First-principles data

triclinic bismuth cobalt oxide Bi11Co2O20 (P1) | r2SCAN+U | electron density of states mass 3.0 m_e | effective density of conduction states at 300 K 1.3e+20 per cm³ | distance to the next conduction band of its spin 0.07 eV | distance to the conduction bottom of the other spin 0.17 eV | hole mass 1.7 m_e | hole density of states mass 1.0 m_e
cubic lanthanum gallium aluminum oxide La8GaAl7O24 (Pm-3m) | r2SCAN | electron density of states mass 0.92 m_e | effective density of conduction states at 300 K 2.2e+19 per cm³ | distance to the next conduction band 0.00 eV | hole mass 1.6 m_e | hole density of states mass 7.0 m_e | effective density of valence states at 300 K 4.7e+20 per cm³
TiO2 (C2/m) | r2SCAN | electron density of states mass 2.5 m_e | effective density of conduction states at 300 K 1e+20 per cm³ | distance to the next conduction band 0.20 eV | hole mass 1.5 m_e | hole density of states mass 2.4 m_e | effective density of valence states at 300 K 9.5e+19 per cm³; vs measured: TiO2 (anatase, I41/amd): hole mass 0.8 m_e
monoclinic DyScO2Se (P21/m) | r2SCAN | electron density of states mass 1.3 m_e | effective density of conduction states at 300 K 3.6e+19 per cm³ | distance to the next conduction band 0.00 eV | hole mass 0.77 m_e | hole density of states mass 2.1 m_e | effective density of valence states at 300 K 7.5e+19 per cm³
trigonal strontium zirconium titanium oxide Sr3ZrTi2O9 (P-3m1) | r2SCAN | electron density of states mass 2.4 m_e | effective density of conduction states at 300 K 9.1e+19 per cm³ | distance to the next conduction band 0.00 eV | hole mass 1.9 m_e | hole density of states mass 4.9 m_e | effective density of valence states at 300 K 2.8e+20 per cm³
orthorhombic sodium gadolinium titanium oxide NaGdTiO4 (Pbcm) | r2SCAN | electron density of states mass 2.2 m_e | effective density of conduction states at 300 K 8.3e+19 per cm³ | distance to the next conduction band of its spin 0.01 eV | hole mass 6.0 m_e | hole density of states mass 8.5 m_e | effective density of valence states at 300 K 6.2e+20 per cm³
Nb3TeI7 (P3m1) | r2SCAN+rVV10 | electron density of states mass 1.2 m_e | effective density of conduction states at 300 K 3.3e+19 per cm³ | distance to the next conduction band 0.79 eV | hole mass 4.5 m_e | hole density of states mass 7.3 m_e | effective density of valence states at 300 K 4.9e+20 per cm³
V3O(PO4)3 (P21/m) | r2SCAN+U | electron density of states mass 12 m_e | effective density of conduction states at 300 K 1e+21 per cm³ | distance to the next conduction band of its spin 0.00 eV | distance to the conduction bottom of the other spin 0.81 eV | hole mass 27 m_e | hole density of states mass 10 m_e
C15H10ClFO (P-1) | r2SCAN+rVV10 | electron density of states mass 6.2 m_e | effective density of conduction states at 300 K 3.9e+20 per cm³ | distance to the next conduction band 0.38 eV | hole mass 5.3 m_e | hole density of states mass 4.6 m_e | effective density of valence states at 300 K 2.5e+20 per cm³
KTlIn2Cl8 (I-4) | r2SCAN+rVV10 | electron density of states mass 5.6 m_e | effective density of conduction states at 300 K 3.3e+20 per cm³ | distance to the next conduction band 0.29 eV | hole mass 4.5 m_e | hole density of states mass 8.1 m_e | effective density of valence states at 300 K 5.8e+20 per cm³
orthorhombic bismuth gallium tantalum oxide Bi2GaTaO7 (Imma) | r2SCAN | electron density of states mass 0.53 m_e | effective density of conduction states at 300 K 9.7e+18 per cm³ | distance to the next conduction band 0.64 eV | hole mass 4.5 m_e | hole density of states mass 8.3 m_e | effective density of valence states at 300 K 6e+20 per cm³
monoclinic boron trioxide (C2/m) | r2SCAN+rVV10 | electron density of states mass 4.3 m_e | effective density of conduction states at 300 K 2.2e+20 per cm³ | distance to the next conduction band 0.06 eV | hole mass 1.8 m_e | hole density of states mass 11 m_e | effective density of valence states at 300 K 9.5e+20 per cm³
monoclinic C9H18N2O3S (P21) | r2SCAN+rVV10 | electron density of states mass 19 m_e | effective density of conduction states at 300 K 2e+21 per cm³ | distance to the next conduction band 0.00 eV | hole mass 8.0 m_e | hole density of states mass 5.7 m_e | effective density of valence states at 300 K 3.4e+20 per cm³
monoclinic CaVSi2O7 (C2) | r2SCAN+U | electron density of states mass 4.3 m_e | effective density of conduction states at 300 K 2.2e+20 per cm³ | distance to the next conduction band of its spin 0.04 eV | distance to the conduction bottom of the other spin 0.83 eV | hole mass 9.3 m_e | hole density of states mass 6.4 m_e
Li2GeS3 (Cmc21) | r2SCAN | electron density of states mass 2.0 m_e | effective density of conduction states at 300 K 7e+19 per cm³ | distance to the next conduction band 0.19 eV | hole mass 1.2 m_e | hole density of states mass 2.1 m_e | effective density of valence states at 300 K 7.9e+19 per cm³
monoclinic Sc2BrCl2 (C2/m) | r2SCAN+rVV10 | electron density of states mass 3.6 m_e | effective density of conduction states at 300 K 1.7e+20 per cm³ | distance to the next conduction band 0.13 eV | hole mass 4.6 m_e | hole density of states mass 4.9 m_e | effective density of valence states at 300 K 2.8e+20 per cm³
clinopyroxene ZnSiO3 (C2/c) | r2SCAN | electron density of states mass 0.43 m_e | effective density of conduction states at 300 K 7e+18 per cm³ | distance to the next conduction band 2.71 eV | hole mass 4.1 m_e | hole density of states mass 4.5 m_e | effective density of valence states at 300 K 2.4e+20 per cm³
Ca2MnHfO6 (P21/c) | r2SCAN+U | electron density of states mass 1.8 m_e | effective density of conduction states at 300 K 6.1e+19 per cm³ | distance to the next conduction band of its spin 0.04 eV | hole mass 6.7 m_e | hole density of states mass 21 m_e | effective density of valence states at 300 K 2.4e+21 per cm³
trigonal rubidium mercury iridium chloride RbHgIrCl6 (P312) | r2SCAN+rVV10 | electron density of states mass 1.2 m_e | effective density of conduction states at 300 K 3.2e+19 per cm³ | distance to the next conduction band 0.29 eV | hole mass 6.3 m_e | hole density of states mass 12 m_e | effective density of valence states at 300 K 1e+21 per cm³
monoclinic Ba2(CN2)Br2 (C2/m) | r2SCAN+rVV10 | electron density of states mass 0.53 m_e | effective density of conduction states at 300 K 9.8e+18 per cm³ | distance to the next conduction band 0.52 eV | hole mass 10 m_e | hole density of states mass 19 m_e | effective density of valence states at 300 K 2e+21 per cm³
cubic magnesium cadmium telluride Mg3CdTe4 (P-43m) | r2SCAN+rVV10 | electron density of states mass 0.19 m_e | effective density of conduction states at 300 K 2.1e+18 per cm³ | distance to the next conduction band 0.62 eV | hole mass 0.86 m_e | hole density of states mass 3.0 m_e | effective density of valence states at 300 K 1.3e+20 per cm³
triclinic C16H13N3 (P-1) | r2SCAN+rVV10 | electron density of states mass 10 m_e | effective density of conduction states at 300 K 8.5e+20 per cm³ | distance to the next conduction band 0.00 eV | hole mass 25 m_e | hole density of states mass 17 m_e | effective density of valence states at 300 K 1.7e+21 per cm³
LiPuS2 (R-3m) | r2SCAN | electron density of states mass 18 m_e | effective density of conduction states at 300 K 1.9e+21 per cm³ | distance to the next conduction band of its spin 0.02 eV | distance to the conduction bottom of the other spin 0.99 eV | hole mass 0.69 m_e | hole density of states mass 0.66 m_e
monoclinic lithium radium antimonide Li3RaSb2 (C2/m) | r2SCAN+rVV10 | electron density of states mass 1.5 m_e | effective density of conduction states at 300 K 4.5e+19 per cm³ | distance to the next conduction band 1.43 eV | hole mass 0.57 m_e | hole density of states mass 1.2 m_e | effective density of valence states at 300 K 3.5e+19 per cm³
Rb3Tm3NpS8 (R-3m) | r2SCAN+rVV10 | electron density of states mass 5.8 m_e | effective density of conduction states at 300 K 3.5e+20 per cm³ | distance to the next conduction band of its spin 0.00 eV | distance to the conduction bottom of the other spin 0.72 eV | hole mass 2.3 m_e | hole density of states mass 1.6 m_e
monoclinic barium copper manganese fluoride Ba2CuMn2F14 (C2/c) | r2SCAN+U | electron density of states mass 5.6 m_e | effective density of conduction states at 300 K 3.3e+20 per cm³ | distance to the next conduction band of its spin 0.00 eV | distance to the conduction bottom of the other spin 1.05 eV | hole density of states mass 20 m_e | effective density of valence states at 300 K 2.2e+21 per cm³
K2NaPuO5 (Immm) | r2SCAN | electron density of states mass 9.1 m_e | effective density of conduction states at 300 K 6.9e+20 per cm³ | distance to the next conduction band of its spin 0.00 eV | hole mass 4.5 m_e | hole density of states mass 6.9 m_e | effective density of valence states at 300 K 4.6e+20 per cm³
triclinic C16H24Br2O8 (P-1) | r2SCAN+rVV10 | electron density of states mass 11 m_e | effective density of conduction states at 300 K 8.7e+20 per cm³ | distance to the next conduction band 0.41 eV | hole mass 32 m_e | hole density of states mass 13 m_e | effective density of valence states at 300 K 1.1e+21 per cm³
monoclinic thallium iridium bromide TlIrBr6 (C2/m) | r2SCAN+rVV10 | electron density of states mass 2.9 m_e | effective density of conduction states at 300 K 1.3e+20 per cm³ | distance to the next conduction band 1.10 eV | hole mass 1.7 m_e | hole density of states mass 2.2 m_e | effective density of valence states at 300 K 8.2e+19 per cm³
Na2NdAcTe4 (P2/m) | r2SCAN+rVV10 | electron density of states mass 0.74 m_e | effective density of conduction states at 300 K 1.6e+19 per cm³ | distance to the next conduction band 0.06 eV | hole mass 0.91 m_e | hole density of states mass 2.3 m_e | effective density of valence states at 300 K 8.9e+19 per cm³
trigonal TlSb(SO4)2 (P-3) | r2SCAN | electron density of states mass 3.9 m_e | effective density of conduction states at 300 K 2e+20 per cm³ | distance to the next conduction band 0.12 eV | hole mass 14 m_e | hole density of states mass 23 m_e | effective density of valence states at 300 K 2.7e+21 per cm³
LiPuSn2Se4 (P2/m) | r2SCAN+rVV10 | electron density of states mass 5.0 m_e | effective density of conduction states at 300 K 2.8e+20 per cm³ | distance to the next conduction band of its spin 0.00 eV | hole mass 0.46 m_e | hole density of states mass 0.58 m_e | effective density of valence states at 300 K 1.1e+19 per cm³